PBEsol gives K2HgSiSe4 (space group I-42m) (on the lattice of K2HgGeSe4) a bulk elastic modulus of 22 GPa.
PET-OMAD-S (machine-learned potential) predicts that PtCuSn₆ (space group R3̄) has a bulk elastic modulus of 67 GPa.
PBEsol gives Au3AgIn3Sb2 (space group I-4m2) a bulk elastic modulus of 81 GPa.
MACE-MPA-0 (machine-learned potential) gives Mn₃Pb (space group P4mm) (remark: doubtful) a bulk elastic modulus of 65 GPa.